DFT results

- MgGePSb in R3m: vdW-DF-cx (remark: doubtful: it includes the strain energy of another functional's geometry) heat of formation 0.10 eV per atom
- ScPb2BiO6 in Imm2: SevenNet-0 (machine-learned potential) heat of formation -1.64 eV per atom
- HfPtS4 in P2/m: PBE+D3(BJ) heat of formation -0.99 eV per atom
- LiIn in R-3m: r2SCAN meta-GGA heat of formation -0.23 eV per atom